Computed values

Q: What does HISS give for V_O with added N near the a-HfO2/a-In3GaZn2O8 interface (0.1 Å into the a-HfO2 from interface 1) (remark: one site in one model; shallow levels aren't counted; includes a wider rearrangement of the stack; a more oxidized form may be more stable)?
A: The stable charge with the Fermi level at the VBM of amorphous In3GaZn2O8 is 5 e.

Task: estimate the TASK result for O interstitial near the amorphous Al2O3/amorphous In3GaZn2O8 interface (3.6 Å into the amorphous Al2O3 from interface 1, bonded to 1 Al + 1 In + 1 O at charge +1, bonded to 3 Al at charge -2) (remark: one site in one model; shallow levels aren't counted).
Answer: stable charge with the Fermi level at the VBM of amorphous In3GaZn2O8 0.00 e and stable charge with the Fermi level at the CBM of amorphous In3GaZn2O8 -2 e